At the r²SCAN level, AlInTa2 (space group I-4m2, tetragonal) shows a D_calc of 11.57 g/cc, a mean NN distance of 2.870 Å, an a of 4.059 Å, a c-axis lattice parameter of 8.775 Å and a mean distance between the tantalum site and the 12 closest atoms of 2.949 Å.